compound & symmetry & method & energy of formation [eV per atom] \\
\hline
monoclinic NbLaBa2O6 & C2/m & RPA@r2SCAN & -3.24 \\
trigonal Ca3SeTe2 & P-3m1 & MACE-MPA-0 (machine-learned potential) & -1.78 \\
tetragonal Ta2Ge3 & I4/mmm & r²SCAN & -0.03 \\
cubic SnBa3Te4 & Pm-3m & LDA & -1.36 \\
tetragonal In5CoY & P4/mmm & HSE06 & -0.24 \\
Rb2GeClBr3 & Immm & r²SCAN & -1.56 \\
monoclinic Pb2SrBr5Cl & Cm & PBEsol & -1.48 \\
ZrCu2Ge2 & I4/mmm & OFR2 & -0.31 \\
tetragonal Rh2SrB2N & I4/mmm & optPBE-vdW & -0.82 \\
orthorhombic ordered GaSe0.5S0.5 & Pmn2_1 & PET-MAD-S 1.6 (machine-learned potential) & -0.64 \\
tetragonal ZnLi2GeTe4 & I-42m & HSE06 & -0.61 \\
rhombohedral ZnPb3STe3 & R3m & PET-OMAD-S (machine-learned potential) & -0.34 \\